* W solute at the Σ5(310)[001] STGB in bcc Mo, on a Mo site at a distance of 2.1 Å from the grain boundary plane, 1 solute atom per 0.78 nm² of boundary: r2SCAN (remark: this method missed its lab check) segregation energy from a substitutional site in bulk Mo (negative if bound) 0.07 eV